According to rev-vdW-DF2, the BN adsorbate on Mo(110) (remark: this method missed its lab check) has a formation energy taking BH₃(g), NH₃(g) and H₂(g) as reference states of -2.40 eV.
According to HISS, interstitial O in amorphous InGaZnO4 (at a site where it rests at charge 0 as a peroxide ion, with O bonded to Ga at 1.95 Å, Ga at 2.16 Å, and O bonded to Zn at 1.99 Å, Ga at 2.03 Å, Fermi level at the conduction band minimum, against ½O2) (remark: a learned potential made the glass; not checked against measurements, and a related check on crystals missed; one site in one model; includes a lasting rearrangement of the glass) has an energy of formation for charge state -2 of -1.29 eV.
At the RPBE//rev-vdW-DF2 level, Mo(HCl)N adsorbed on the Mo/N-terminated (001) surface of β-Mo₂N (remark: the same calculation in rev-vdW-DF2 missed its lab check; some starts fell apart, so it may be short-lived) shows an E_f (vs. Mo(s), HCl(g), NH₃(g), H₂(g)) of 1.45 eV.
According to DFT-r2SCAN, F on O's site in amorphous In-Ga-Zn oxide (In:Ga:Zn = 3:2:1) (at an O site originally bonded to Ga at 1.97 Å, In at 2.12 Å, In at 2.19 Å, In at 2.22 Å, Fermi level at the conduction band minimum, against ½F2 and ½O2) (remark: a learned potential made the glass; not checked against measurements; one site in one model; in a larger cell the conduction band may take its electrons) has an energy of formation for charge state -1 of 1.75 eV.
At the rev-vdW-DF2 level, SiCl₂I* on Si-terminated t-MoSi₂(112) (remark: this method missed its lab check; some starts fell apart, so it may be short-lived) shows an energy of formation from HCl(g), SiH₄(g), HI(g) and H₂(g) of -3.52 eV.
At the DD-PBE0 level, interstitial oxygen in amorphous indium gallium zinc oxide (In:Ga:Zn = 10:1:1) (at a site where it rests at charge 0 as a peroxide ion, with O bonded to In at 2.28 Å, In at 2.28 Å, and O bonded to Ga at 1.92 Å, In at 2.23 Å, In at 2.60 Å, Fermi level at the conduction band minimum, against ½O2) (remark: a learned potential made the glass; not checked against measurements, and a related check on crystals missed; a single hole may be bound too weakly; one site in one model; includes a lasting rearrangement of the glass) shows an energy of formation for charge state -1 of 0.37 eV.
At the RPBE//rev-vdW-DF2 level, c-CH₂CH₂CHCHCH/W(110) (remark: the same calculation in rev-vdW-DF2 missed its lab check) shows a formation energy (reference species: CH₄(g), H₂(g)) of 5.20 eV.
According to DD-PBE0, a-InGaZnO (In:Ga:Zn = 1:1:2) with one O atom replaced by F (O site with nearest neighbors before doping at 1.94 and 2.00 Å (Zn), 2.12 Å (In) and 2.14 Å (Ga), E_C − E_F = 0, energies referred to ½F₂ and ½O₂) (remark: a learned potential made the glass; not checked against measurements; one site in one model) has an energy of formation for charge state -1 of 0.23 eV.
At the DFT-r2SCAN level, an O vacancy near the interface of SiO₂ on 4H-SiC, polar (0001)/(000-1) faces (4.0 Å into the amorphous SiO2 from interface 1, the Si face, (0001), of 4H-SiC against SiO2, at a site bonded to 2 Si, Fermi level at the VBM of 4H-SiC, against O2 molecules) (remark: one site in one model; a nearby site is lower; a lower state of another sort isn't counted; not checked against measurements) shows a formation energy for a defect charge of +2 of 7.27 eV.
According to RPBE//rev-vdW-DF2, cyclo[CH(O)CHCHCHCH] adsorbed on Ru(10-15) (remark: the same calculation in rev-vdW-DF2 missed its lab check) has a formation energy taking H₂O(g), CH₄(g) and H₂(g) as reference states of 6.08 eV.
At the DFT-r2SCAN level, a self-trapped-hole peroxide center with net charge +2 in amorphous Ga-Zn mixed oxide ([Ga]:[Zn] = 2:1) (located within a few Å of an O atom contributing to the VBM, whose bonds were originally 1.82 Å to Ga and 1.90 and 1.93 Å to Zn, ε_F at the CBM, relative to the defect-free host) (remark: a learned potential made the glass; not checked against measurements, and a related check on crystals missed; one site in one model; the holes would rather be in the valence band) shows an energy of formation for charge state +2 of 4.58 eV.
At the optB88-vdW//rev-vdW-DF2 level, EtCp adsorbed on Al/Ni-terminated NiAl(110) (remark: the same calculation in rev-vdW-DF2 missed its lab check) shows a formation energy (reference species: CH₄(g), H₂(g)) of 6.51 eV.
At the HISS level, molecular H₂ at an interstitial site in a-In-Zn-O (In:Zn atomic ratio 2:1) (avg. of sites next to voids, E_C − E_F = 0, ref. H₂(g)) (remark: a learned potential made the glass; not checked against measurements) shows a formation energy (charge 0, where H2 splits as it settles) of -0.31 eV and a formation energy of molecular H₂ (q = 0) of 0.27 eV.
According to HISS, a-InGaZnO (In:Ga:Zn = 1:3:2) with one O atom replaced by N (O site coordinated by two Ga (1.84, 2.01 Å) and two Zn (1.98, 2.16 Å) in the pristine host, Fermi level at CBM, relative to ½N₂ and ½O₂) (remark: a learned potential made the glass; not checked against measurements, and a related check on crystals missed; one site in one model) has an energy of formation for charge state +1 of 5.75 eV and an energy of formation for charge state -1 of 2.97 eV.
At the r²SCAN+rVV10//rev-vdW-DF2 level, Ru(Me-amd) adsorbed on Al-terminated RuAl(100) (Me-amd: N,N'-dimethylacetamidinate) (remark: the same calculation in rev-vdW-DF2 missed its lab check) shows an E_f (vs. Ru(s), CH₄(g), NH₃(g), H₂(g)) of 5.15 eV.
According to rev-vdW-DF2, AlH2 adsorbed on Al/Ir-terminated IrAl(110) (remark: this method missed its lab check; a bond is so stretched that an adsorbate may be little more than its pieces) has an E_f relative to Al(s) and H₂(g) of -1.94 eV.
At the rev-vdW-DF2 level, the CF₃C(O)₂CHC(O)CF(O)O adsorbate on Cu(111) (remark: this method missed its lab check) shows an energy of formation from H₂O(g), CH₄(g), HF(g) and H₂(g) of 11.10 eV.
At the DFT-r2SCAN level, molecular N₂ at an interstitial site in a-In-Ga-O (In:Ga atomic ratio 3:1) (avg. of sites next to voids, E_C − E_F = 0, ref. N₂(g)) (remark: a learned potential made the glass; not checked against measurements; without dispersion) shows an energy of formation for charge state 0 of 1.35 eV.
According to RPBE//rev-vdW-DF2, SiFI/NiSi(111) with mixed Ni/Si termination (remark: the same calculation in rev-vdW-DF2 missed its lab check; the surface itself rearranges; an adsorbate has partly split) has an energy of formation from HF(g), SiH₄(g), HI(g) and H₂(g) of -2.11 eV.
At the RPBE//rev-vdW-DF2 level, CH₃NH(ads) on HfSi(210) (Si-term., b < c < a) (remark: the same calculation in rev-vdW-DF2 missed its lab check) shows a formation energy taking CH₄(g), NH₃(g) and H₂(g) as reference states of 0.93 eV.
According to DD-PBE0, interstitial oxygen in amorphous indium gallium zinc oxide (In:Ga:Zn = 1:2:1) (at a site where it rests at charge 0 as a peroxide ion, with O bonded to Zn at 2.04 Å, Zn at 2.04 Å, Zn at 2.05 Å, and O bonded to Ga at 2.01 Å, In at 2.20 Å, Fermi level at the conduction band minimum, against ½O2) (remark: a learned potential made the glass; not checked against measurements, and a related check on crystals missed; one site in one model; includes a lasting rearrangement of the glass) has an energy of formation for charge state -2 of -2.39 eV.
At the HSE06+D3(BJ) level, a Mo vacancy near the interface of h-BN on monolayer MoS2 (3.1 Å into the monolayer MoS2 from interface 2, at a site bonded to 6 S, Fermi level at the VBM of monolayer MoS2, against bcc Mo) (remark: one site in one model; the carrier is trapped on other atoms nearby; not converged with the cell's size; a broken-symmetry spin state; a hybrid's energy for a metal is a doubtful reference; not checked against measurements) shows a formation energy for a defect charge of -1 of 8.86 eV.
According to DD-PBE0, the O-site N dopant in a-In₂O₃ (fourfold oxygen site, In–O bonds of 2.09, 2.14, 2.21 and 2.27 Å before substitution, ε_F at the CBM, ½N₂ and ½O₂ as references) (remark: a learned potential made the glass; not checked against measurements, and a related check on crystals missed; a single hole may be bound too weakly; one site in one model) has an energy of formation for charge state 0 of 5.19 eV.
At the rev-vdW-DF2 level, Cp adsorbed on Sc/Si-terminated ScSi(010) (axes c < a < b) (remark: this method missed its lab check) shows a formation energy (reference species: CH₄(g), H₂(g)) of 3.97 eV.
According to HSE06 (relaxed in HSE06), molecular O₂ at an interstitial site in a-Ga-Zn-O (Ga:Zn atomic ratio 1:1) (E_F = E_CBM, with respect to O₂(g), site bordering a void, geometry at charge 0: spin-triplet O₂, both O atoms without metal bonds) (remark: a learned potential made the glass; not checked against measurements, and a related check on crystals missed; without dispersion; one site in one model) has an energy of formation for charge state 0 of 0.80 eV, an energy of formation for charge state -1 of -0.28 eV and an energy of formation for charge state -2 of -1.18 eV.
According to optB88-vdW//rev-vdW-DF2, Al(hfac) adsorbed on Rh(211) (hfac: hexafluoroacetylacetonate) (remark: the same calculation in rev-vdW-DF2 missed its lab check) has a formation energy E_f with respect to solid aluminum and gaseous H₂O, CH₄, HF and H₂ of 4.40 eV.
According to RPBE//rev-vdW-DF2, SiHI adspecies on the Si termination of Mo₅Si₃(110) (remark: the same calculation in rev-vdW-DF2 missed its lab check) has a formation energy taking SiH₄(g), HI(g) and H₂(g) as reference states of -1.16 eV.
According to DFT-r2SCAN, V_O near the Al₂O₃/4H-SiC(0001) interface (0.8 Å into the amorphous Al2O3 from interface 1, the Si face, (0001), of 4H-SiC against Al2O3, at a site bonded to 1 Al + 1 Si, Fermi level at the VBM of 4H-SiC, against O2 molecules) (remark: one site in one model; a lower structure may be missing; not checked against measurements) has a formation energy for a defect charge of +2 of 4.43 eV.
At the optB88-vdW//rev-vdW-DF2 level, ring-C5 adsorbed on Ir(211) (ring-C5: a ring of bare carbon atoms) (remark: the same calculation in rev-vdW-DF2 missed its lab check) shows a formation energy (reference species: CH₄(g), H₂(g)) of 9.23 eV.
According to r²SCAN+rVV10//rev-vdW-DF2, CHCHCHC(C)CH adsorbed on Ni-terminated δ-Ni2Si(100) (axes b < a < c) (remark: the same calculation in rev-vdW-DF2 missed its lab check) has a formation energy (reference species: CH₄(g), H₂(g)) of 8.54 eV.
According to HSE06 (relaxed in HSE06), one added water molecule (whole or as two hydroxyls) in amorphous In-Zn oxide (In:Zn = 5:1) (at a site beside a void where it rests at charge 0 as two hydroxyls, with O bonded to In at 2.23 Å, In at 2.32 Å, In at 2.50 Å, and O bonded to In at 2.14 Å, In at 2.31 Å, In at 2.41 Å, Fermi level at the conduction band minimum, against water vapour) (remark: a learned potential made the glass; not checked against measurements, and a related check on crystals missed; without dispersion; one site in one model) has an energy of formation for charge state 0 of -0.76 eV.
At the rev-vdW-DF2 level, cyclo[CH(SiCl)CHCHCHCH] adsorbed on Si-terminated C49-TiSi2(021) (axes a < c < b) (remark: this method missed its lab check) shows an energy of formation from HCl(g), SiH₄(g), CH₄(g) and H₂(g) of 3.78 eV.